InGaZnO4 in the amorphous phase, O atom (bonded to 1 In and 2 Ga; 3.39 Å from the defect) at an O vacancy holding two H (charge +2; as one H on metal and a hydroxyl; the missing O was bonded to 3 In and 1 Zn; nearest metals Zn at 1.7 Å, In at 2.2 Å, In at 2.3 Å, In at 2.5 Å and Zn at 3.0 Å) / LAK on r2SCAN geometries (remark: such values missed their lab check; a learned potential made the glass) / ¹⁷O QCC (C_Q): 4.36 MHz
non-crystalline In–Ga–Zn oxide with [In]:[Ga]:[Zn] = 2:1:3, O atom (bonded to 3 Zn; 4.00 Å from the defect) at an O vacancy holding two H (charge +2; as one H on metal and a hydroxyl; the missing O was bonded to 1 In and 3 Zn; nearest metals Zn at 1.7 Å, Zn at 2.2 Å, Zn at 2.2 Å, In at 2.5 Å and Zn at 3.0 Å) / HSE06 on r2SCAN geometries (remark: such values missed their lab check; a learned potential made the glass) / ¹⁷O QCC (C_Q): -2.08 MHz
non-crystalline In–Ga–Zn oxide with [In]:[Ga]:[Zn] = 2:2:1, O atom (bonded to 2 In, 1 Ga and 1 Zn; 3.48 Å from the defect) at interstitial H (charge -1; as H on metal; nearest metals Ga at 1.6 Å, In at 1.9 Å, Ga at 2.7 Å, Zn at 3.1 Å and Ga at 3.2 Å) / r2SCAN meta-GGA (remark: such values missed their lab check; a learned potential made the glass; usually not the lowest form at this charge) / ¹⁷O QCC (C_Q): 4.40 MHz / EFG asymmetry parameter η: 0.70
non-crystalline In–Ga–Zn oxide with [In]:[Ga]:[Zn] = 1:3:2, O atom (of a hydroxyl; neighbours Ga at 1.97 Å (which has 4 O), Zn at 2.00 Å (4 O), Zn at 2.08 Å (4 O); H at 1.013 Å; 1.01 Å from the defect) at interstitial H (charge +1; as a hydroxyl; nearest metals Ga at 2.5 Å, Zn at 2.6 Å, Zn at 2.6 Å, Zn at 2.7 Å and Zn at 2.7 Å) / LAK on r2SCAN geometries (remark: such values missed their lab check; a learned potential made the glass; the sign means little, as η is near 1) / ¹⁷O QCC (C_Q): -3.78 MHz / EFG asymmetry parameter η: 0.81
a-InGaO (In:Ga = 1:5), O atom (bonded to 3 Ga; 3.47 Å from the defect) at an O vacancy (charge +2; the missing O was bonded to 3 Ga; nearest metals Ga at 1.7 Å, Ga at 2.1 Å, Ga at 2.2 Å, Ga at 2.4 Å and Ga at 3.2 Å) / HSE06 on r2SCAN geometries (remark: such values missed their lab check; a learned potential made the glass) / ¹⁷O QCC (C_Q): 5.00 MHz
non-crystalline In–Ga–Zn oxide with [In]:[Ga]:[Zn] = 5:1:6, O atom (bonded to 1 In, 1 Ga and 1 Zn at 1.80 to 2.11 Å), defect-free, quenched sample 4 / r2SCAN with semicore states (remark: such values missed their lab check; a learned potential made the glass) / ¹⁷O QCC (C_Q): 4.18 MHz
a-InZnO (In:Zn = 1:3), O atom (bonded to 1 In and 3 Zn; 2.88 Å from the defect) at interstitial H (charge -1; as H on metal; nearest metals In at 2.0 Å, In at 2.1 Å, Zn at 2.4 Å, Zn at 2.6 Å and Zn at 2.7 Å) / r2SCAN meta-GGA (remark: such values missed their lab check; a learned potential made the glass; usually not the lowest form at this charge) / ¹⁷O QCC (C_Q): -2.73 MHz / EFG asymmetry parameter η: 0.23
amorphous Ga-Zn oxide (Ga:Zn = 5:1), O atom (bonded to 3 Ga; 3.54 Å from the defect) at an O vacancy holding one H (charge +1; as H on metal; the missing O was bonded to 3 Ga; nearest metals Ga at 1.8 Å, Ga at 2.2 Å, Ga at 2.4 Å, Ga at 3.3 Å and Ga at 3.5 Å) / LAK on r2SCAN geometries (remark: such values missed their lab check; a learned potential made the glass) / ¹⁷O QCC (C_Q): 5.62 MHz
non-crystalline In–Ga–Zn oxide with [In]:[Ga]:[Zn] = 2:1:1, O atom (bonded to 1 In and 3 Zn; to 1 In and 4 Zn without the defect; 3.73 Å from the defect) at an O vacancy (charge +2; the missing O was bonded to 2 In and 1 Ga; nearest metals In at 2.2 Å, Ga at 2.7 Å, Zn at 2.7 Å, In at 2.7 Å and Zn at 3.0 Å) / LAK on r2SCAN geometries (remark: such values missed their lab check; a learned potential made the glass) / ¹⁷O QCC (C_Q): 1.66 MHz
non-crystalline In–Ga–Zn oxide with [In]:[Ga]:[Zn] = 2:1:2, O atom (bonded to 3 In and 1 Zn; 3.23 Å from the defect) at interstitial H (charge +1; as a hydroxyl; nearest metals Zn at 2.5 Å, Zn at 2.6 Å, In at 2.8 Å, Zn at 2.9 Å and Zn at 3.0 Å) / LAK on r2SCAN geometries (remark: such values missed their lab check; a learned potential made the glass) / ¹⁷O QCC (C_Q): -0.89 MHz
non-crystalline In–Ga–Zn oxide with [In]:[Ga]:[Zn] = 10:1:1, O atom (bonded to 3 In; 3.36 Å from the defect) at an O vacancy holding one H (charge -1; as H on metal; the missing O was bonded to 3 In and 1 Zn; nearest metals In at 1.7 Å, In at 2.0 Å, In at 2.3 Å, In at 3.5 Å and In at 3.9 Å) / HSE06 on r2SCAN geometries (remark: such values missed their lab check; a learned potential made the glass; it may ionize in a larger cell; metals trap two of the electrons, and in HSE06 such forms are almost never as stable as charge +1) / ¹⁷O QCC (C_Q): 6.16 MHz
amorphous In2O3, O atom (bonded to 4 In; 3.96 Å from the defect) at an O vacancy (charge 0; the missing O was bonded to 4 In; nearest metals In at 2.0 Å, In at 2.0 Å, In at 2.4 Å, In at 2.7 Å and In at 4.0 Å) / r2SCAN meta-GGA (remark: such values missed their lab check; a learned potential made the glass; it may ionize in a larger cell) / ¹⁷O QCC (C_Q): -2.41 MHz / EFG asymmetry parameter η: 0.50
non-crystalline In–Ga–Zn oxide with [In]:[Ga]:[Zn] = 3:1:1, O atom (bonded to 2 In and 1 Zn; 2.52 Å from the defect) at interstitial H (charge -1; as H on metal; nearest metals Zn at 1.7 Å, In at 1.9 Å, Zn at 2.3 Å, In at 2.7 Å and In at 3.3 Å) / r2SCAN meta-GGA (remark: such values missed their lab check; a learned potential made the glass; usually not the lowest form at this charge; includes a lasting rearrangement of the glass) / ¹⁷O QCC (C_Q): 3.75 MHz / EFG asymmetry parameter η: 0.48
a-InZnO (In:Zn = 1:5), O atom (bonded to 1 In and 3 Zn; 3.47 Å from the defect) at interstitial H (charge -1; as H on metal; nearest metals Zn at 1.6 Å, Zn at 1.7 Å, Zn at 2.7 Å, Zn at 2.7 Å and Zn at 2.8 Å) / HSE06 on r2SCAN geometries (remark: such values missed their lab check; a learned potential made the glass; usually not the lowest form at this charge) / ¹⁷O QCC (C_Q): -2.30 MHz
amorphous In-Ga-Zn oxide (In:Ga:Zn = 2:3:1), O atom (bonded to 2 In and 1 Ga; 3.05 Å from the defect) at an O vacancy holding two H (charge +2; as one H on metal and a hydroxyl; the missing O was bonded to 2 In, 1 Ga and 1 Zn; nearest metals Ga at 1.8 Å, In at 2.2 Å, Zn at 2.5 Å, In at 2.5 Å and In at 3.6 Å) / LAK on r2SCAN geometries (remark: such values missed their lab check; a learned potential made the glass) / ¹⁷O QCC (C_Q): 5.83 MHz
non-crystalline In–Ga–Zn oxide with [In]:[Ga]:[Zn] = 3:1:2, O atom (bonded to 3 In and 1 Ga; 3.97 Å from the defect) at an O vacancy (charge 0; the missing O was bonded to 3 In and 1 Zn; nearest metals Zn at 1.6 Å, In at 1.9 Å, In at 2.5 Å, In at 2.9 Å and In at 3.1 Å) / LAK on r2SCAN geometries (remark: such values missed their lab check; a learned potential made the glass; it may ionize in a larger cell) / ¹⁷O QCC (C_Q): 2.36 MHz
amorphous In-Ga-Zn oxide (In:Ga:Zn = 1:4:1), O atom (bonded to 1 In and 2 Ga; 2.69 Å from the defect) at an O vacancy holding one H (charge -1; as H on metal; the missing O was bonded to 1 In and 2 Ga; nearest metals Ga at 1.5 Å, In at 1.6 Å, Ga at 2.3 Å, Ga at 3.3 Å and Zn at 3.6 Å) / LAK on r2SCAN geometries (remark: such values missed their lab check; a learned potential made the glass; metals trap two of the electrons, and in HSE06 such forms are almost never as stable as charge +1) / ¹⁷O QCC (C_Q): 4.06 MHz
a-GaZnO (Ga:Zn = 2:1), O atom (bonded to 2 Ga and 1 Zn; 3.24 Å from the defect) at interstitial H (charge -1; as H on metal; nearest metals Ga at 1.6 Å, Zn at 1.8 Å, Ga at 2.9 Å, Ga at 3.2 Å and Zn at 3.2 Å) / LAK on r2SCAN geometries (remark: such values missed their lab check; a learned potential made the glass; usually not the lowest form at this charge; includes a lasting rearrangement of the glass) / ¹⁷O QCC (C_Q): 4.73 MHz
a-InGaO (In:Ga = 3:1), O atom (bonded to 2 In and 1 Ga; 2.65 Å from the defect) at an O vacancy holding two H (charge 0; as two H on metals; the missing O was bonded to 2 In and 2 Ga; nearest metals Ga at 2.1 Å, In at 2.1 Å, Ga at 2.2 Å, In at 2.5 Å and Ga at 3.3 Å) / LAK on r2SCAN geometries (remark: such values missed their lab check; a learned potential made the glass) / ¹⁷O QCC (C_Q): 4.99 MHz
amorphous In-Ga oxide (In:Ga = 1:1), O atom (bonded to 3 In and 1 Ga; 3.41 Å from the defect) at interstitial H (charge -1; as a hydroxyl; nearest metals In at 2.7 Å, In at 2.7 Å, Ga at 2.9 Å, In at 3.0 Å and In at 3.0 Å) / HSE06 on r2SCAN geometries (remark: such values missed their lab check; a learned potential made the glass; metals trap two of the electrons, and in HSE06 such forms are almost never as stable as charge +1) / ¹⁷O QCC (C_Q): -1.84 MHz
non-crystalline In–Ga–Zn oxide with [In]:[Ga]:[Zn] = 5:1:3, O atom (bonded to 3 In and 1 Zn; 2.95 Å from the defect) at interstitial H (charge -1; as a hydroxyl; nearest metals Zn at 2.4 Å, Zn at 2.4 Å, In at 2.7 Å, In at 2.7 Å and Ga at 2.7 Å) / LAK on r2SCAN geometries (remark: such values missed their lab check; a learned potential made the glass; it may ionize in a larger cell; metals trap two of the electrons, and in HSE06 such forms are almost never as stable as charge +1; the sign means little, as η is near 1) / ¹⁷O QCC (C_Q): -1.16 MHz
non-crystalline In–Ga–Zn oxide with [In]:[Ga]:[Zn] = 4:1:1, O atom (bonded to 1 In, 1 Ga and 2 Zn; 2.36 Å from the defect) at an O vacancy (charge +2; the missing O was bonded to 3 In and 1 Zn; nearest metals In at 2.3 Å, In at 2.4 Å, In at 2.4 Å, Zn at 2.7 Å and Ga at 3.6 Å) / LAK on r2SCAN geometries (remark: such values missed their lab check; a learned potential made the glass; includes a lasting rearrangement of the glass; the sign means little, as η is near 1) / ¹⁷O QCC (C_Q): 3.38 MHz
non-crystalline In–Ga–Zn oxide with [In]:[Ga]:[Zn] = 4:2:3, O atom (bonded to 2 Ga and 2 Zn; 2.99 Å from the defect) at an O vacancy holding one H (charge +1; as H on metal; the missing O was bonded to 1 In, 1 Ga and 2 Zn; nearest metals Zn at 1.9 Å, Zn at 2.0 Å, Ga at 2.9 Å, Ga at 3.0 Å and In at 3.7 Å) / LAK on r2SCAN geometries (remark: such values missed their lab check; a learned potential made the glass; includes a lasting rearrangement of the glass; the sign means little, as η is near 1) / ¹⁷O QCC (C_Q): -2.32 MHz
a-InGaO (In:Ga = 1:2), O atom (bonded to 2 In and 1 Ga; 3.11 Å from the defect) at an O vacancy (charge 0; the missing O was bonded to 1 In and 2 Ga; nearest metals Ga at 1.4 Å, Ga at 2.0 Å, In at 2.1 Å, Ga at 3.4 Å and Ga at 3.4 Å) / LAK on r2SCAN geometries (remark: such values missed their lab check; a learned potential made the glass) / ¹⁷O QCC (C_Q): 4.99 MHz